Crystal & Case & Functional & Remark & Computed center energy of the second-lowest minority-spin in-gap band relative to Ev [eV] & Computed second-lowest minority-spin in-gap impurity band bottom relative to the VBM [eV] & Computed second-lowest minority-spin in-gap impurity band, top above E_VBM [eV] & Occupation fraction of the 2nd-lowest minority-spin gap-state band [%] & on-site Zn weight of the second-lowest spin-minority impurity band within the band gap [%] & Projected weight on the zinc dopant's neighbours of the second-lowest minority-spin impurity band in the band gap [%] \\
\hline
3C-SiC (F-43m) with Zn on 3.12% of the Si sites (1.5×10²¹ cm⁻³) & periodic array of neutral dopants, at the undoped r2SCAN lattice, no spin-orbit coupling & LAK on r2SCAN geometries & not checked against measurements; its carriers are neither clearly free nor bound; the valence band edge is ill-defined & 0.54 & 0.44 & 0.66 & 4 & 17 & 38 \\